At the GGA-PBEsol level, perovskite SrZrO3 ((110) film at -2% biaxial strain, space group Pnma, pseudocubic axes a ≤ b) (remark: the same calculation in PBEsol on the r2SCAN+rVV10 structure missed its lab check) shows a clamped-ion permittivity ε∞,a of 4.68, an ion-clamped dielectric constant along b of 4.68 and an optical dielectric constant along the c axis of 4.64.
According to PBEsol on r2SCAN+rVV10 geometries, an anatase cell of 16 TiO₂ units with 1 N and 1 F occupying O positions (lowest-energy config. found, stress = 0, s.g. Pmm2, ideal-anatase axes a ≤ b) (remark: this method missed its lab check) has a clamped-ion permittivity ε∞,a of 6.82, an ion-clamped dielectric constant along b of 6.79 and an optical dielectric constant along the c axis of 6.30.
At the GGA-PBEsol level, a perovskite cell of 8 SrHfO₃ units with co-substitution of 1 Hf by Nb and 1 O by N (zero-stress geometry in P1, lowest-energy atomic arrangement found, axes chosen so that apc ≤ bpc ≤ cpc) (remark: the same calculation in PBEsol on the r2SCAN+rVV10 structure missed its lab check) shows a clamped-ion permittivity ε∞,a of 4.61, an ion-clamped dielectric constant along b of 4.63 and an optical dielectric constant along the c axis of 4.78.
At the GGA-PBEsol level, perovskite SrTiO3 with 1 N for O and 1 F for O in 8 formula units (lowest arrangement found, stress-free, space group P1, pseudocubic axes a ≤ b ≤ c) (remark: the same calculation in PBEsol on the r2SCAN+rVV10 structure missed its lab check; its symmetry isn't settled) shows a clamped-ion permittivity ε∞,a of 6.16, an ion-clamped dielectric constant along b of 6.13 and an optical dielectric constant along the c axis of 5.93.
According to GGA-PBEsol, perovskite SrTiO3 with 1 Ga for Ti and 1 F for O in 4 formula units (lowest arrangement found, stress-free, space group Pm, pseudocubic axes a ≤ b ≤ c) (remark: the same calculation in PBEsol on the r2SCAN+rVV10 structure missed its lab check) has a clamped-ion permittivity ε∞,a of 5.45, an ion-clamped dielectric constant along b of 5.41 and an optical dielectric constant along the c axis of 5.02.
At the GGA-PBEsol level, rutile TiO₂–SnO₂ with (110) superlattice ordering (alternating 1 and 3 cation layers, stress-free, space group Pm, axes of the ideal rutile cell with a ≤ b) (remark: the same calculation in PBEsol on the r2SCAN+rVV10 structure missed its lab check) shows a clamped-ion permittivity ε∞,a of 4.79, an ion-clamped dielectric constant along b of 4.79 and an optical dielectric constant along the c axis of 5.43.
At the GGA-PBEsol level, an anatase cell of 8 TiO₂ units with 1 In and 1 P occupying Ti positions (lowest in energy of the configurations sampled, Cm structure relaxed to zero stress, undistorted anatase axes a ≤ b) (remark: the same calculation in PBEsol on the r2SCAN+rVV10 structure missed its lab check) shows a clamped-ion permittivity ε∞,a of 6.24, an ion-clamped dielectric constant along b of 5.71 and an optical dielectric constant along the c axis of 5.33.
At the PBEsol on r2SCAN+rVV10 geometries level, rutile TiO2 with 1 Ge for Ti in 8 formula units ((110) film at -2% biaxial strain, space group C2/m, the ideal rutile cell's axes a ≤ b) (remark: this method missed its lab check; for one orientation of the dopants) shows a clamped-ion permittivity ε∞,a of 6.55, an ion-clamped dielectric constant along b of 6.55 and an optical dielectric constant along the c axis of 7.83.
At the PBEsol on r2SCAN+rVV10 geometries level, perovskite SrTiO3 with 1 Zr for Ti in 4 formula units ((110) film at 0% biaxial strain, space group P1, pseudocubic axes a ≤ b) (remark: this method missed its lab check; for one orientation of the dopants) shows a clamped-ion permittivity ε∞,a of 5.60, an ion-clamped dielectric constant along b of 5.60 and an optical dielectric constant along the c axis of 5.56.
At the PBEsol on r2SCAN+rVV10 geometries level, rutile TiO₂–SnO₂ with (100) superlattice ordering (1 and 1 cation planes in turn, stress-free, space group Cmm2, the ideal rutile cell's axes) (remark: this method missed its lab check) shows a clamped-ion permittivity ε∞,a of 5.34, an ion-clamped dielectric constant along b of 5.34 and an optical dielectric constant along the c axis of 6.27.
According to GGA-PBEsol, Hf-doped rutile TiO₂ (1 Hf replacing Ti in 8 formula units) ((101)-oriented film, in-plane lattice fixed to that of MoO₂, space group P1, axes as in undistorted rutile) (remark: the same calculation in PBEsol on the r2SCAN+rVV10 structure missed its lab check; for one orientation of the dopants) has a clamped-ion permittivity ε∞,a of 6.05, an ion-clamped dielectric constant along b of 6.30 and an optical dielectric constant along the c axis of 7.83.
At the PBEsol on r2SCAN+rVV10 geometries level, B1 MgO with 2 substitutional Be on the Mg sublattice per 16-formula-unit supercell (one quasi-random cell, (001) film clamped to the lattice of NbN, space group P1, pseudocubic axes a ≤ b) (remark: this method missed its lab check) shows a clamped-ion permittivity ε∞,a of 3.27, an ion-clamped dielectric constant along b of 3.27 and an optical dielectric constant along the c axis of 3.13.
According to PBEsol on r2SCAN+rVV10 geometries, Ruddlesden-Popper-type Ca₃Zr₂O₇ (cell and ions fully relaxed at 0 GPa, Cmc2₁, Ruddlesden-Popper prototype axes ordered a ≤ b) (remark: this method missed its lab check) has a clamped-ion permittivity ε∞,a of 4.40, an ion-clamped dielectric constant along b of 4.40 and an optical dielectric constant along the c axis of 4.30.
At the GGA-PBEsol level, Ge-doped anatase TiO₂ (4 Ge replacing Ti per 8 f.u.) (one special quasirandom structure, stress-free, space group P2221, axes of the ideal anatase cell ordered a ≤ b) (remark: the same calculation in PBEsol on the r2SCAN+rVV10 structure missed its lab check) shows a clamped-ion permittivity ε∞,a of 5.32, an ion-clamped dielectric constant along b of 5.32 and an optical dielectric constant along the c axis of 5.24.
At the GGA-PBEsol level, rock-salt MgO with 2 Be for Mg in 16 formula units (one quasi-random cell, (111) film clamped to the lattice of VN, space group P1, pseudocubic axes a ≤ b ≤ c) (remark: the same calculation in PBEsol on the r2SCAN+rVV10 structure missed its lab check) shows a clamped-ion permittivity ε∞,a of 3.18, an ion-clamped dielectric constant along b of 3.18 and an optical dielectric constant along the c axis of 3.19.
At the PBEsol on r2SCAN+rVV10 geometries level, perovskite-type PbHfO₃ (unstressed R3c structure, pseudo-cubic axes ordered a ≤ b ≤ c) (remark: this method missed its lab check) shows a clamped-ion permittivity ε∞,a of 6.12, an ion-clamped dielectric constant along b of 6.12 and an optical dielectric constant along the c axis of 6.11.